hexagonal La<sub>2</sub>O<sub>3</sub> (P-3m1), defect pair of Hf substituting for La and a La vacancy defect, -1 charge state, S = 1/2, symmetry close to C1 by PBEsol on HSE06 geometries (remark: this charge is never the stable one; not fully relaxed) → integrated spin density summed over all Hf sites 0.00 electrons, integrated spin density summed over all La sites 0.00 electrons, integrated spin density summed over all O sites 1.00 electrons
amorphous oxide of Ga and Zn in the atomic ratio 2:1, H atom (neighbours Ga at 1.59 Å (which has 3 O), Zn at 1.92 Å (3 O); nearest O at 2.46 and 2.69 Å) at an O vacancy holding one H (charge +1; as H on metal; the missing O was bonded to 2 Ga and 1 Zn; nearest metals Ga at 1.9 Å, Zn at 2.0 Å, Ga at 2.5 Å, Ga at 2.5 Å and Zn at 3.5 Å) by DFT (r2SCAN) (remark: such values missed their lab check, which had only other elements; a learned potential made the glass; includes a lasting rearrangement of the glass) → C_Q(²H) 0.071 MHz, quadrupole asymmetry parameter η 0.22
rutile-phase GeO<sub>2</sub>(110), bare, recoil ejection of Ge from the surface, 15.68 eV primary knock-on atom Ge, 1.48 Å deeper than the outermost atom, 5 Ge–O bonds to the slab, directed along the normal toward vacuum, 1.07 nm² cell, 0 K, one simulation by r2SCAN molecular dynamics → elevation of Ge relative to its starting height at an elapsed time of 8.43 fs 0.53 angstrom, elevation of Ge relative to its starting height at an elapsed time of 17.68 fs 1.07 angstrom, elevation of Ge relative to its starting height at an elapsed time of 25.95 fs 1.51 angstrom, elevation of Ge relative to its starting height at an elapsed time of 36.53 fs 2.05 angstrom, elevation of Ge relative to its starting height at an elapsed time of 48.42 fs 2.58 angstrom, elevation of Ge relative to its starting height at an elapsed time of 60.22 fs 3.03 angstrom
Zn<sub>3</sub>MgSe<sub>4</sub> (P-43m), Ta interstitial, ordered alloy by hybrid DFT (HSE06) (remark: a lower state may be missing; spin-orbit coupling matters here, and is left out; less sure for a partly filled d or f shell; the host's gap may be too narrow; this method missed its lab check) → (3+/2+) thermodynamic transition level above the valence band edge 0.54 eV, (3+/2+) thermodynamic transition level below the conduction band edge 2.10 eV, (2+/+) thermodynamic transition level above the valence band edge 2.08 eV, (2+/+) thermodynamic transition level below the conduction band edge 0.56 eV
a single V adatom on Au(111) by RPBE (remark: the same calculation in r2SCAN+rVV10 missed its lab check on metal adatoms) → energy of adsorption from the free atom (negative for stable adsorption) -2.692 eV
SiHCl<sub>3</sub> adsorbed on Ni-terminated δ-Ni<sub>2</sub>Si(100) (axes b < a < c) precovered with 5.7 CO per nm², 1.05 nm² surface supercell by r2SCAN+rVV10//rev-vdW-DF2 (remark: the same calculation in rev-vdW-DF2 missed its lab check on clean surfaces; the layer rearranges into a higher form than its reference, and a lower one may exist; it may split as it lands) → energy of adsorption (negative = exothermic) -0.79 eV
clean Al(111) surface, band of the symmetric C-H stretch of CH2 bonded to C and Ru (2 modes per cell) at the reacting site after the step Ru(dmbd)(CO)3 → Ru(dmbd)(CO)2* + CO* (dmbd = 2,3-dimethylbutadiene), 1.1 nm² supercell by r2SCAN+rVV10 (remark: such values missed their lab check in r2SCAN+rVV10; the product may have lower forms) → ν̃_harm of the band's lowest-wavenumber component 3085 cm-1, highest harmonic frequency in the band 3107 cm-1
4H-SiC, defect pair of S substituting for C and a Si vacancy defect, 4H polytype, charge -2, on the Si site with 4 C at 1.88 to 1.89 Å and the C site with 4 Si at 1.88 to 1.90 Å, atom: C with 3 Si at 1.78 Å, 2.1 Å from the defect by DFT (r2SCAN) → ground-state Bader charge of C -2.63 e, Δq<sub>Bader</sub>(C) relative to the pristine bulk 0.10 e
monoclinic ZrO2 (P21/c), Cl on O's site next to N on O's site, charge +3, spin 1/2, on the O site with 3 Zr at a mean 2.09 Å and the O site with 3 Zr at a mean 2.09 Å, about C1 symmetry, nucleus: Cl with 4 Zr at 2.45 to 2.97 Å and 3 O at 2.62 to 2.80 Å, part of the defect, 2.99 Å from the atom with the most spin by PBEsol on HSE06 geometries → ³⁵Cl nuclear quadrupole coupling constant e²qQ/h 14.7 MHz, atomic spin population (Voronoi partitioning) 0.008 electrons
(101)-oriented alpha-cristobalite SiO<sub>2</sub> with a silanol number of 4.9 OH/nm2 (all single silanols), reaction In-O-H* + Sn(NMe2)4 → In-O-Sn(NMe2)3* + HNMe2 (next cycle's ligand exchange; following O-H* + InMe3 → O-InMe2* + CH4 and then O-InMe2* + H2O → O-InMe(OH)* + CH4 and then O-InMe(OH)* + H2O → O-In(OH)2* + CH4; the grafted In is bonded to one O and one OH of the surface), 1.63 nm² surface cell by transition-state theory on r2SCAN+rVV10 (remark: this method missed its lab check on barriers; a barrierless path may exist; a higher saddle may lie on the way; a lower path may exist; the products lie above the transition state; the starting surface has a lower form) → log10(k/s⁻¹) from the adsorbed state at 100 °C 6.2, log10(k/s⁻¹) from the adsorbed state at 200 °C 7.7, log10(k/s⁻¹) from the adsorbed state at 300 °C 8.7, log10(k/s⁻¹) from the adsorbed state at 400 °C 9.3
regular Si–O bond near the interface between amorphous SiO<sub>2</sub> and amorphous Y<sub>2</sub>O<sub>3</sub> on top of it, 0.7 Å into the amorphous SiO2 from interface 1, total charge 0, reaction: Si-O + H2 → Si-H + H-O by r2SCAN + harmonic transition-state theory (remark: one path at one site in one model; may include a change elsewhere in the stack; only H's modes are counted; no tunnelling; not checked against measurements) → factor by which the forward reaction is faster with hydrogen than with deuterium at 125 °C 1.5, factor by which the forward reaction is faster with hydrogen than with deuterium at 400 °C 1.6, kinetic isotope effect on the reverse rate constant, k<sub>H</sub>/k<sub>D</sub>, at 125 °C 3.0, kinetic isotope effect on the reverse rate constant, k<sub>H</sub>/k<sub>D</sub>, at 400 °C 2.0
TaN (P-62m), vacancy-mediated migration of Au, substitutional on the Ta site, paired with a Ta vacancy, chemical potentials limited by the elemental phases or spontaneous vacancy formation, competing compounds neglected by PBEsol on r2SCAN geometries (remark: the same calculation in r2SCAN missed its lab check; may not be converged with the cell's size; diffusion in real samples may be far faster) → activation energy of diffusion with equilibrium vacancies, Ta-rich 6.78 eV, activation energy of diffusion with equilibrium vacancies, N-rich 4.09 eV
the reaction CH3CHCH* → CH2CHCH* + H* on Al/Cu-terminated η2-CuAl(001) (axes b < c < a) by rev-vdW-DF2 (remark: this method missed its lab check) → transition-state energy relative to the adsorbed reactant 1.09 eV
ZrHfO<sub>4</sub> (Pc), defect pair of Ta substituting for Hf and a H interstitial, atomically ordered alloy, global-minimum geometry for each charge state q by hybrid DFT (HSE06) (remark: the supercell may bias an open shell's anisotropy; not checked against measurements) → lowest principal elastic dipole moment at charge -1 and E<sub>F</sub> = E<sub>v</sub> (positive sign: defect expands the lattice) -2.8 eV, middle principal elastic dipole moment at charge -1, Fermi level at VBM (sign convention: positive expands the crystal) 0.1 eV, largest principal value of the elastic dipole tensor in charge state -1 with the Fermi level at the VBM (positive for lattice expansion) 10.4 eV
amorphous solid Ir<sub>54</sub>Ta<sub>36</sub>N<sub>10</sub>, melt-quench model by DFT (PBEsol) (remark: a learned potential made the glass) → mass density (ρ<sub>m</sub>) 18.7 g/cm3
In<sub>2</sub>O<sub>3</sub> with an amorphous structure, O atom (bonded to 3 In; to 4 In without the defect; 2.04 Å from the defect) at interstitial H (charge -1; as a hydroxyl; nearest metals In at 2.5 Å, In at 2.6 Å, In at 2.6 Å, In at 2.7 Å and In at 3.0 Å) by DFT (r2SCAN) (remark: not checked against measurements; a learned potential made the glass; it may ionize in a larger cell; metals trap two of the electrons, and in HSE06 such forms are almost never as stable as charge +1; includes a lasting rearrangement of the glass; without the cell's charged background, about 0.2 eV higher per unit of positive charge; with the core hole its sign may differ) → initial-state O 1s core-level shift (CLS) from the mean O binding energy in the defect-free film 0.10 eV, initial-state contribution to the O 1s binding energy shift, referenced to the same atom with no defect present 0.17 eV